Crystal, Space group, System, Method, Remark, Result
titanium disilicide, Cmcm, "C49 structure, axes a < c < b, in tension along [010], other stresses relaxed", DFT (r2SCAN), -, frequency of the softest non-translational phonon mode in a small supercell under 22.5% tensile strain (negative values denote imaginary modes) 2.47 THz
InAs, F-43m, "in uniaxial strain normal to (111), lateral lattice held", DFT (r2SCAN), -, frequency of the softest non-translational phonon mode in a small supercell under 15% tensile strain (negative values denote imaginary modes) 1.37 THz
cadmium(II) selenide, P63mc, "wurtzite structure, in shear on (0001) along [1-100], other stresses relaxed", DFT (r2SCAN), -, "min. phonon freq. (24.5% shear strain, small-supercell q-points, excl. Γ acoustic modes, imaginary if < 0) 0.43 THz"
titanium monoaluminide, P4/mmm, "L10 structure, in shear on (111) along [1-10], other stresses relaxed", DFT (r2SCAN), "run without spin, though a magnetic state lies lower at the highest stress", "min. phonon freq. (21% shear strain, small-supercell q-points, excl. Γ acoustic modes, imaginary if < 0) -0.33 THz"